Simulation summary

K3Cl2Br in P-6m2, P-6m2 order with 19% unlike pairs by HSE (remark: doubtful: it includes the strain energy of another functional's geometry) -> E_rel (reference: P-6m2 ordering, 38% unlike pairs) -1.452 meV per atom